Computed values

At the HSE06 level, MnNiS2O8 in P-3m1 shows a C44 of 28.64 GPa, a maximum local spin moment of 4.613 μB, a Poisson's ratio ν<sub>H</sub> in the Hill approximation of 0.325, a polycrystalline P-wave velocity of 6.434 km s⁻¹, a transverse wave speed c<sub>T</sub> in a polycrystalline solid of 3.273 km s⁻¹ and a θ<sub>D</sub> from elastic constants of 482.1 K.
At the SevenNet-0 (machine-learned potential) level, CuV<sub>2</sub>Si<sub>2</sub> in P4/mbm shows a C44 of 106.5 GPa, a Poisson's ratio ν<sub>H</sub> in the Hill approximation of 0.326, a polycrystalline P-wave velocity of 6.587 km s⁻¹, a transverse wave speed c<sub>T</sub> in a polycrystalline solid of 3.350 km s⁻¹ and a θ<sub>D</sub> from elastic constants of 481.4 K.
At the PBEsol level, La<sub>2</sub>Zn<sub>5</sub>Al<sub>3</sub> in P-4m2 shows a C44 of 55.46 GPa, a Poisson's ratio ν<sub>H</sub> in the Hill approximation of 0.275, a polycrystalline P-wave velocity of 4.765 km s⁻¹, a transverse wave speed c<sub>T</sub> in a polycrystalline solid of 2.655 km s⁻¹ and a θ<sub>D</sub> from elastic constants of 327.6 K.
According to PET-OMat-S (machine-learned potential), Hg5BeS3Se3 in P3m1 has a C44 of 14.05 GPa, a Poisson's ratio ν<sub>H</sub> in the Hill approximation of 0.366, a polycrystalline P-wave velocity of 3.078 km s⁻¹, a transverse wave speed c<sub>T</sub> in a polycrystalline solid of 1.413 km s⁻¹ and a θ<sub>D</sub> from elastic constants of 158.9 K.
According to r2SCAN, FeIr<sub>3</sub> in Pm-3m (remark: not the ground state; doubtful) has a C44 of 290.5 GPa, a Poisson's ratio ν<sub>H</sub> in the Hill approximation of 0.224, a polycrystalline P-wave velocity of 5.878 km s⁻¹, a transverse wave speed c<sub>T</sub> in a polycrystalline solid of 3.506 km s⁻¹ and a θ<sub>D</sub> from elastic constants of 488.2 K.
At the SevenNet-l3i5 (machine-learned potential) level, ScGaF6 in R-3 shows a C44 of 41.24 GPa, a Poisson's ratio ν<sub>H</sub> in the Hill approximation of 0.015, a polycrystalline P-wave velocity of 4.433 km s⁻¹, a transverse wave speed c<sub>T</sub> in a polycrystalline solid of 3.111 km s⁻¹ and a θ<sub>D</sub> from elastic constants of 412.9 K.
At the MACE-MPA-0 (machine-learned potential) level, CdScBi in P4/nmm shows a C44 of 16.10 GPa, a Poisson's ratio ν<sub>H</sub> in the Hill approximation of 0.290, a polycrystalline P-wave velocity of 2.993 km s⁻¹, a transverse wave speed c<sub>T</sub> in a polycrystalline solid of 1.629 km s⁻¹ and a θ<sub>D</sub> from elastic constants of 181.8 K.
At the MACE-MPA-0 (machine-learned potential) level, FeIr4In3 in P4/mmm (on the lattice of FeIr4Al3) shows a C44 of 226.0 GPa, a Poisson's ratio ν<sub>H</sub> in the Hill approximation of 0.398, a polycrystalline P-wave velocity of 5.736 km s⁻¹, a transverse wave speed c<sub>T</sub> in a polycrystalline solid of 2.358 km s⁻¹ and a θ<sub>D</sub> from elastic constants of 331.7 K.